CoSi in P2_13, no. 198, Ar atom occupying a Si lattice site; RPBE + defect scattering theory (remark: not checked against measurements; only the initial slope, as a whole at.% may add far less; it's magnetic in only some functionals; may not be converged with the cell's size); dρ_0/dc (c → 0): 1450 μΩ cm per at.%
F-terminated Si(111) with one F per top-layer Si atom, etch step (*Si)3SiF + CF3(g) → (*Si)2SiF(CF3) + *Si• (CF3• breaking the Si-Si back bond), 1.15 nm² cell; HSE06-D3(BJ)//r2SCAN+rVV10 (remark: not checked against measurements; its electronic state is in doubt); E(product) − E(separated reactants): 0.11 eV
a-In–Ga–Zn–O with cation ratio In:Ga:Zn = 3:1:1, O atom (bonded to 2 In and 2 Zn; 3.07 Å from the defect) at an O vacancy holding one H (charge +1; as H on metal; the missing O was bonded to 2 In, 1 Ga and 1 Zn; nearest metals Ga at 1.9 Å, In at 2.4 Å, In at 2.5 Å, Zn at 2.6 Å and In at 3.4 Å); r2SCAN meta-GGA (remark: not checked against measurements; a learned potential made the glass; without the cell's charged background, about 0.2 eV higher per unit of positive charge; with the core hole its sign may differ); O 1s binding energy shift in the initial-state approximation, relative to the O mean in the pristine film: 0.13 eV; initial-state contribution to the O 1s binding energy shift, referenced to the same atom with no defect present: 0.14 eV
Ge-O bond breaking by H2O2(aq), without O-O scission, in GeO2 modeled as a Ge(OH)3-OGe(OH)3 cluster, 3 further explicit waters, etchant at 1 mol/L, associative path; ωB97M-V/SMD//B3LYP-D4 (remark: this method missed its lab check; in ωB97M-V/SMD it lies below a neighboring minimum, so is no barrier from that side); G(TS1) − G(separated reactants) for Ge–O bond formation with H transfer at 25 °C: 41.7 kJ mol⁻¹; relative Gibbs energy of TS2 (hydrogen transfer, 25 °C, separated reactants as zero): 45.7 kJ mol⁻¹